Simulation summary

PW6B95-D3(BJ)//ωB97X-D3(BJ) gives the exchange reaction ReF6(g) + SiCl4(g) → ReClF5(g) + SiCl3F(g) (remark: not checked against measurements; strong spin-orbit coupling is left out) an enthalpy of the doublet transition state relative to the separated reactants at 298 K of 112.0 kJ mol⁻¹.

rev-vdW-DF2 predicts that SiH3SiH2SiH2 adsorbed on the Si-terminated (112) surface of tetragonal WSi2 precovered with Si at 14.5 nm⁻² (simulation cell of 1.24 nm² in the surface plane) (remark: an adsorbed state may be short-lived; the search may have missed a lower arrangement of the layer) has a q_ads (Bader) of 0.03 e, a change in surface work function after adsorption of -0.19 eV and a highest adsorbate normal-mode frequency (harmonic approximation) of 2156 1/cm.

LAK on r2SCAN geometries predicts that an O atom (bonded to 3 In at 2.04 to 2.09 Å) (the higher in coupling of 2 such) in amorphous In-Zn mixed oxide with a molar In-to-Zn ratio of 2:1 (defect-free quenched configuration #3) (remark: such values missed their lab check; a learned potential made the glass) has a ¹⁷O quadrupolar coupling constant C_Q of 5.74 MHz.

HSE06 on r2SCAN geometries gives a Zn atom (neighbours O at 1.90, 1.99, 2.01 and 2.07 Å; nearest metal Zn at 2.81 Å; 4.48 Å from the defect) at an O vacancy holding one H (charge 0; as H on metal; the missing O was bonded to 2 Ga and 1 Zn; nearest metals Ga at 1.8 Å, Ga at 1.8 Å, Ga at 3.5 Å, Zn at 3.6 Å and Zn at 3.6 Å) in amorphous Ga-Zn mixed oxide with a molar Ga-to-Zn ratio of 1:1 (remark: not checked against measurements; a learned potential made the glass; the isotropic part lacks core polarization; this form is never the stable one in HSE06) an a_iso(⁶⁷Zn) of 12.6 MHz, a smallest-magnitude ⁶⁷Zn A-tensor principal component of 11.9 MHz, an intermediate-magnitude principal component of the zinc-67 hyperfine interaction of 12.2 MHz and a largest-magnitude ⁶⁷Zn A-tensor principal component of 13.7 MHz.